compound; space group; method; result
rock-salt SnSb; Fm-3m; a learned potential, on slabs that it relaxed and DFT didn't; "Wulff-averaged surface energy from slabs optimized by a machine learning interatomic potential without DFT relaxation 0.561 J/m^2; relative area of the predominant {hkl} family on the equilibrium crystal shape (ECS), from MLIP-optimized slabs without DFT reoptimization 61 %; flatness of the equilibrium crystal shape from slabs relaxed with a machine-learning potential rather than DFT 1; elongation of the equilibrium crystal shape from slabs relaxed with a machine-learned potential rather than DFT 1; sphericity of the equilibrium crystal shape from slabs relaxed with a machine-learning potential rather than DFT 0.92"
monoclinic barium calcium gallium fluoride (BaCaGaF7); P2_1/c; DFT (r2SCAN); "shear modulus of elasticity 25 GPa; modulus of elasticity 65 GPa"
orthorhombic lithium barium cadmium phosphide (Li2Ba4Cd3P6); Cmcm; DFT (r2SCAN); ΔE_f -0.97 eV atom⁻¹
tetragonal magnesium ruthenium germanide (MgRuGe); P4/nmm; r2SCAN+rVV10; ΔE_f -0.36 eV atom⁻¹